First-principles data

formula & case & functional & remark & magnetic moment per dopant [μB] & magnetic moment on Zn [μB] & magnetic moment on Zn's neighbors [μB] \\
\hline
3C-SiC (F-43m) with Zn on 1.56% of the Si sites (7.6×10²⁰ cm⁻³) & periodic array of neutral dopants, at the undoped r2SCAN lattice, no spin-orbit coupling & LAK on r2SCAN geometries & not checked against measurements & 2 & 0.18 & 0.66 \\